DFT results

Compound	Symmetry	Method	Remark	Alloy formation enthalpy from the P4mm parent compounds KNbO3 and RbNbO3 [meV/atom]
RbKNb2O6	I4mm	MACE-MPA-0 (machine-learned potential)	doubtful: the cell and its end members may not have kept one structure	13.07